* the gas-phase oxidative addition RhCl(CO)2 + CH4 → RhH(CH3)Cl(CO)2: transition-state theory with Eckart tunneling on ωB97M-V//ωB97X-D3(BJ) (remark: this method missed its lab check on rates; may be far slower at low pressure) log10 per-collision reaction probability (HPL, 100 °C) -12.7, log10 per-collision reaction probability (HPL, 200 °C) -10.8, log10 per-collision reaction probability (HPL, 300 °C) -9.6, log10 per-collision reaction probability (HPL, 400 °C) -8.6
* Al-substituted anatase TiO2 with 4 Al on the Ti sublattice and 2 vacancies on the O sublattice per 8 f.u., lowest-energy configuration found, zero stress, space group P1: r2SCAN+rVV10 (remark: not checked against measurements; the anatase cell is probably only metastable; the anatase cell is partly reconstructed) effective number of neighbours coordinating aluminum 4.7, largest aluminum shift from the ideal position 0.60 Å, largest oxygen shift from the ideal position 1.20 Å
* monoclinic indium gallium zinc oxide (InGaZnO4) (#10), Y on the Ga site (YGa), ordered cation arrangement, most stable geometry at each charge q: DFT-HSE06 (remark: not checked against measurements) change in defect formation energy at -1.5% volumetric strain under hydrostatic deformation, charge state 0 222 meV, change in defect formation energy at +1.5% volumetric strain under hydrostatic deformation, charge state 0 -216 meV, E_form(ε_biax = -2%) − E_form(ε_biax = 0), (001) plane, q = 0 158 meV, E_form(ε_biax = +2%) − E_form(ε_biax = 0), (001) plane, q = 0 -95 meV, ΔEf (q = 0) at -1% strain under uniaxial stress along [100] 3 meV, ΔEf (q = 0) at +1% strain under uniaxial stress along [100] -2 meV
* HfO2 in the antipolar Pbca phase with Y substituting on 6.25% of cation sites and O-site vacancies on 1.56% (compensating) plus 1.56% (uncompensated) of O sites, zero stress, one Hf30Y2O62 special quasirandom structure (SQS): HSE06 on r2SCAN+rVV10 geometries (remark: not checked against measurements) relative energy with respect to the ferroelectric Pca2_1 phase -4.4 meV per formula unit
* elementary step CH2N(CH2)CH2C(CH2)O* + * → CH2C(CH2)O* + CH2NCH2* on Cu(111): rev-vdW-DF2 (remark: this method missed its lab check) activation barrier relative to the adsorbed reactant 0.96 eV
* α-quartz SiO2(0001) slab with a geminal hydroxyl coverage of 9.7 OH/nm², ordered monolayer of the silanetriol C8H20O3Si (O-H* + R-Si(OH)3 → O-Si(OH)2R* + H2O, R = octyl), packing density 3.25 molecules/nm², 2 per supercell: optB88-vdW on rev-vdW-DF2 geometries (remark: this kind of calculation missed its lab check; such changes were mostly too negative; the silanes aren't cross-linked) vacuum level shift ΔE_vac on coating, excluding band bending -0.40 eV
* rocksalt MgO with 2 Mg replaced by Be in a supercell of 16 formula units, one quasi-random cell, (111) film at 0% biaxial strain, space group Cm, pseudocubic axes a ≤ b ≤ c: PBEsol on r2SCAN+rVV10 geometries (remark: not checked against measurements) mean Born effective charge Z*aa of O -1.96 e, average Z*bb(O) -1.96 e, average Born effective charge of O along the c axis -1.97 e
* Ta3Sn (Pm-3n), r2SCAN structure: DFT-HSE06 average Fermi velocity 4.60 ×10⁵ m/s
* gaseous SiFBr2, name: dibromofluorosilyl radical: PBE0-D3(BJ)//ωB97X-D3(BJ) IP_ad 8.01 eV
* amorphous Si3N4 with F and NH surface densities of 4.3 and 4.3 nm⁻², respectively, etch step (*N)SiF3 + F2(g) → *NF + SiF4(g) (F2 breaking the last Si-N back bond; once the site has reacted with 2 HF), scission of the 1.67 Å bond at the Si with starting bonds Si-F 1.57, 1.58, 1.58 Å and Si-N 1.67 Å, in-plane cell area 1.16 nm²: r2SCAN+rVV10 (remark: its edge-sharing tetrahedra may be unusually reactive; one patch of a glass that a learned potential made; one site of one small amorphous model; the surface is metastable, as it has a lower form) ZPE(separated products) − ZPE(separated reactants) 0.02 eV
* gaseous BMe2(CH2tBu), name: dimethyl(neopentyl)borane: binary-encounter-Bethe (BEB) theory on Hartree-Fock orbitals with an ωB97M-V threshold (remark: not checked against measurements) maximum total electron ionization cross section σ_max 21.0 Å², E(σ_max) for electron-impact ionization 74 eV
* a-GaZnO (Ga:Zn = 1:1), Zn atom (bonded to 4 O; to 5 O without the defect; 3.39 Å from the defect) at an O vacancy holding one H (charge +1; as H on metal; the missing O was bonded to 1 Ga and 3 Zn; nearest metals Zn at 1.7 Å, Zn at 1.8 Å, Zn at 2.6 Å, Ga at 3.2 Å and Ga at 3.2 Å): HSE06 on r2SCAN geometries (remark: such values missed their lab check; a learned potential made the glass; includes a lasting rearrangement of the glass; the sign means little, as η is near 1) C_Q(⁶⁷Zn) -13.8 MHz
* B1 YSe, r2SCAN-relaxed structure: DFT-PBEsol (remark: the lattice has imaginary phonons at 295 K in one or more functionals) ρλ at constant λ 10.7 ×10⁻¹⁶ Ω m²
* homogeneous gas reaction in which MoF6 and Al(CH3)2Cl swap ligands to yield MoClF5 and Al(CH3)2F: transition-state theory with Eckart tunneling on ωB97M-V//ωB97X-D3(BJ) (remark: not checked against measurements) log10(k∞/cm³ molecule⁻¹ s⁻¹) at 100 °C -17.1, log10(k∞/cm³ molecule⁻¹ s⁻¹) at 200 °C -16.6, log10(k∞/cm³ molecule⁻¹ s⁻¹) at 300 °C -16.2, log10(k∞/cm³ molecule⁻¹ s⁻¹) at 400 °C -15.9
* elementary step SiCl3OC(CH3)(CHC(CH3)(O))* → acac* + SiCl3* over the Co/Si-terminated CoSi(100) slab, acac: acetylacetonate: optB88-vdW//rev-vdW-DF2 (remark: not checked against measurements; a lower, chelated state may have been missed) energy of reaction with all species adsorbed separately -0.54 eV
* gaseous WOF4⁺, doublet, cation of: tetrafluorooxotungsten: ωB97X-D3(BJ) lowest integrated spin density on a single F atom (Hirshfeld partitioning) -0.01, highest F Hirshfeld spin population 0.07
* monoclinic HfO2 (#14), interstitial W (W_i), charge +3, spin 1/2, about C1 symmetry, nucleus: O with 1 W at 2.08 Å and 3 Hf at 2.10 to 2.29 Å, 2.08 Å from the atom with the most spin: DFT-HSE06 ¹⁷O HFC principal value Aii (lowest in magnitude) -0.13 MHz, ¹⁷O A-tensor eigenvalue of intermediate magnitude 2.22 MHz, largest-magnitude principal value of the ¹⁷O hyperfine tensor -12.9 MHz, core-polarization contribution to the ¹⁷O isotropic hyperfine coupling constant 2.23 MHz
* wurtzite GaN with 4.17% Gd on the cation sublattice, stress-free, single Ga46Gd2N48 special quasirandom structure, lowest-barrier path found without constraints for polarization reversal in 48 formula units: DFT-PBEsol (remark: not checked against measurements) energy barrier to polarisation reversal, ΔEb 104.6 meV per formula unit
* H_i defect in amorphous In-Zn oxide, cation ratio In:Zn = 5:1, 174-atom supercell, sample 6: DFT-r2SCAN (remark: a learned potential made the glass; not checked against measurements; the RPA puts such levels lower in energy; the trap may ionise in a larger cell) +1/-1 transition level depth below the conduction band edge, from the global-minimum site of each charge state -1.31 eV
* N at the coincidence interface between Rh(111) and N-terminated TiN(111), preferred site, area per solute 1.00 nm², surface cell ratio 16:13, relative rotation 13.9°, residual TiN strain -0.4% / -0.4%: DFT-r2SCAN (remark: an idealized interface, with no sites tried inside the TiN) nearest Rh neighbor distance of the N solute 1.95 Å, atoms-in-molecules (AIM) charge of the N solute atom -0.85 e, Voronoi volume of the N solute 10.5 Å^3
* aqueous Ge–Ge hydrolysis of the germanium model cluster GeH(GeH3)2–GeH3, extra explicit H2O: 3, medium: pure water, mechanism: direct with no adduct: ωB97M-V/C-PCM//B3LYP-D4 (remark: this method missed its lab check) ΔG(separated reactants → reactant complex) at 25 °C 34.3 kJ/mol, Gibbs energy of the first intermediate relative to the separated reactants (with the bond broken and a new group on the center, 25 °C) 184.5 kJ/mol, second-intermediate free energy referenced to the free reactants (bond broken, entering group bonded to the centre, 25 °C) 180.1 kJ/mol, free energy of the product complex with respect to the isolated reactants at 25 °C 55.2 kJ/mol
* ionizing collision of an electron with a free SnBrI molecule producing SnBr + I⁺ + 2e: ωB97M-V//ωB97X-D3(BJ) (remark: not checked against measurements) reaction threshold energy from thermochemistry at 0 K 12.88 eV
* isolated neutral Se–Kr diatomic system, lowest state found, referenced to the free atoms: scalar-relativistic MP2 (remark: not checked against measurements) interatomic potential at 0.6 Å 1100.9 eV, interatomic potential at 0.7 Å 616.7 eV, interatomic potential at 0.8 Å 370.9 eV, interatomic potential at 0.9 Å 236.8 eV, interatomic potential at 1 Å 156.7 eV, interatomic potential at 1.1 Å 105.1 eV
* GaF3(01-12) at its fivefold site, 2.01 nm² surface cell: r2SCAN+rVV10 valence band maximum of the slab relative to vacuum -10.25 eV, conduction band minimum of the slab relative to vacuum -5.76 eV
* amorphous Si2N2O (1.7 NH2/nm², 3.4 OH/nm², 3.4 NH/nm²), reaction O-H* + Hf(NMe2)4 → O-Hf(NMe2)3* + HNMe2 (with further changes of bonds; Hf(NMe2)4 = tetrakis(dimethylamido)hafnium), 1.18 nm² supercell: optB88-vdW//r2SCAN+rVV10 (remark: r2SCAN+rVV10 missed its lab check on barriers; crowded by its periodic images; its edge-sharing tetrahedra may be unusually reactive; one patch of a glass that a learned potential made; the adsorbed molecule has a nearly broken bond; the slab has a lower form) transition-state energy relative to the adsorbed state -0.06 eV
* gas-phase reaction CH3NCNCH3 → CH3NC + CH3N: a collision-limit estimate on PBE0-D3(BJ) with Lindemann falloff (remark: not checked against measurements; the products need a change of spin) decadic logarithm of the maximum rate coefficient in s⁻¹ at 300 °C in 100 Pa of N2 -13.2
* CH3O* dissociation to CH3* + O* on the IrAl(110) surface exposing both Al and Ir: rev-vdW-DF2 C-O bond length in the transition state (breaking bond) 2.02 Å, imaginary frequency of the transition state (magnitude, rigid slab) 566 cm-1, net Bader charge on the adsorbate in the activated complex -1.10 e, E_ZPE(TS) − E_ZPE(IS) -0.11 eV
* the asymmetric 33.6° grain boundary (-2 -13 5)/(-3 -3 2) (Σ33) in fcc Au: DFT-PBEsol (remark: not checked against measurements) grain boundary energy (γgb) 0.6 J/m^2
* single Cd atom on free-standing monolayer 1H-WS2 with a single W vacancy, landing site, 80 atoms in the sheet supercell: HSE06+rVV10 on r2SCAN+rVV10 geometries highest occupied level relative to vacuum on the atom side -5.71 eV, lowest unoccupied molecular orbital (LUMO) energy with respect to the vacuum on the atom's side of the sheet -5.17 eV
* intermediate in the aqueous oxidation of the Si-Si bond of SiH(OSiH3)2-SiH3 (a cluster model of silicon's native oxide) by H2O2, 3 further explicit waters, etchant at 1 mol/L, multistep oxidation; at this point: adduct: B3LYP-D4/C-PCM internuclear distance of the scissile Si–Si bond to the leaving group 2.359 Å
* gas-phase dissociative electron attachment e⁻ + CuCp(PMe3) → Cu(PMe3)⁻ (as loosely held pieces) + Cp: r2SCAN-D4//ωB97X-D3(BJ) (remark: not checked against measurements) reaction threshold energy from thermochemistry at 0 K 3.30 eV
* an adlayer of atomic Mo on Mo(321), 1.11 nm² cell: rev-vdW-DF2 (remark: lies above a mixture of thinner and denser layers in rev-vdW-DF2) Φ at 12.6 adsorbates per nm² 4.32 eV, Bader net charge per adsorbed species (mean) at 12.6/nm² -0.07 e